| Crystal | Case | Functional | Remark | Result |
|---|---|---|---|---|
| a-HfO2 (6.7 OH/nm²) | reaction O-[C3H9Si]* + HfCp(OMe)3 → O-Hf(C5H5)(OMe)2* + [C3H9Si]OMe (HfCp(OMe)3 = (cyclopentadienyl)trimethoxohafnium) at a full inhibitor layer of (dimethylamino)trimethylsilane (bound by SiMe3(NMe2) + H* → SiC3H9* + C2H7N; 2.5 per nm²), less one molecule per cell,, 1.19 nm² cell | r²SCAN+rVV10 | not checked against measurements; from a constrained structure, not a true saddle; one patch of a glass that a learned potential made | ΔE_TS (vs. separated reactants) -0.36 eV; activation barrier from the adsorbed state 1.27 eV |
| bare Ru(0001) | reaction Ru(tmm)(CO)3 → Ru(tmm)(CO)3* (between the inhibitors; Ru(tmm)(CO)3 = tricarbonyl(trimethylenemethane)ruthenium) at a full inhibitor layer of acetone (bound by acetone → C3H5O* + ½ H2; 4.4 per nm²), less one molecule per cell,, 1.57 nm² cell | optB88-vdW//r²SCAN+rVV10 | not checked against measurements; a lower path may exist; the inhibitors move aside, over an unknown barrier; the top may be a constrained point on the way into the layer | ΔE_TS (vs. separated reactants) -0.14 eV; activation barrier from the adsorbed state 0.82 eV |
| clean TiN(100) | reaction [C2H5S]* + Ru(EtCp)2 → EtCp* + [C2H5S]Ru(EtCp) (Ru(EtCp)2 = bis(ethylcyclopentadienyl)ruthenium) at a full inhibitor layer of ethanethiol (bound by EtSH → C2H5S* + ½ H2; 5.0 per nm²), less one molecule per cell,, 1.78 nm² cell, gas at 10 Pa | transition-state theory on rev-vdW-DF2//r²SCAN+rVV10 | not checked against measurements; from a constrained structure, not a true saddle; with estimated vibrations | Arrhenius E_a of the reaction from the adsorbed state at 250 °C 2.12 eV; log10 of the rate constant from the adsorbed state in s⁻¹ at 250 °C -6.9; log10 of the reaction probability per impingement at T = 250 °C -25.7 |
| pristine W(110) | HfCl4 adsorbed on a full inhibitor layer of (dimethylamino)dimethyl(3,3,3-trifluoropropyl)silane (bound by SiMe2(C2H4CF3)(NMe2) → SiC6H13NF3* + CH3*; 1.3 per nm²), 1.48 nm² cell | optB88-vdW//r²SCAN+rVV10 | not checked against measurements; the inhibitors move aside, over an unknown barrier | molecular adsorption energy (negative if bound) -1.62 eV |
| a-SiO2 (4.1 OH/nm²) | reaction O-H* + MoO2Cl2 → O-MoO2Cl* + HCl at a full inhibitor layer of (dimethylamino)dimethyl(octyl)silane (bound by SiMe2(nOct)(NMe2) + H* → SiC10H23* + C2H7N; 2.8 per nm²), 1.45 nm² cell, gas at 10 Pa | transition-state theory on ωB97M-V//r²SCAN+rVV10 | not checked against measurements; an unconfirmed saddle; one patch of a glass that a learned potential made; the slab has a lower form; with estimated vibrations | Arrhenius E_a of the reaction from the adsorbed state at 400 °C 2.08 eV; log10 of the rate constant from the adsorbed state in s⁻¹ at 400 °C -3.2; log10(k_rev/s⁻¹) at 400 °C 8.7; log10 of the reaction probability per impingement at T = 400 °C -15.3 |
| pristine Cu(111) | reaction CoCp(CO)2 → Co(C5H5)(CO)* + CO* (CoCp(CO)2 = dicarbonyl(cyclopentadienyl)cobalt) at a full inhibitor layer of aniline (bound by aniline → C6H6N* + ½ H2; 5.4 per nm²), 1.48 nm² cell, gas at 10 Pa | transition-state theory on rev-vdW-DF2//r²SCAN+rVV10 | not checked against measurements; a surface atom is drawn up, over an unknown barrier; from a constrained structure, not a true saddle; the final products' energy is unknown; with estimated vibrations | base-10 logarithm of the per-site net rate in s⁻¹ at 150 °C, assuming no competing reactions -35.1; base-10 logarithm of the per-site net rate in s⁻¹ at 250 °C, assuming no competing reactions -28.6; base-10 logarithm of the per-site net rate in s⁻¹ at 350 °C, assuming no competing reactions -24.1 |